Computed values

According to DFT-r2SCAN, a gallium vacancy near the interface of Si₃N₄ with the two polar faces of Al₀.₂₅Ga₀.₇₅N (3.9-Å depth in Al₀.₂₅Ga₀.₇₅N relative to interface 2, (000-1) (N-polar) Al₀.₂₅Ga₀.₇₅N face adjoining Si₃N₄, bonded to 4 N atoms) (remark: one site in one model; the same calculation in HSE06 missed its lab check) has an energy of the +1/0 transition level relative to the valence-band edge of Al₀.₂₅Ga₀.₇₅N of 0.61 eV.
According to HISS, V_Al defect in the interface region of Al₂O₃ on Al₀.₂₅Ga₀.₇₅N(0001) (3.4 Å deep in Al₀.₂₅Ga₀.₇₅N from interface 1, the Ga-polar (0001) face of Al₀.₂₅Ga₀.₇₅N in contact with Al₂O₃, 4-fold N coordinated) (remark: one site in one model; a metastable level in HSE06; the defect moves or rebonds away from this site; a broken-symmetry spin state; the same calculation in HSE06 missed its lab check) has an energy of the +2/+1 transition level relative to the valence-band edge of Al₀.₂₅Ga₀.₇₅N of 0.44 eV.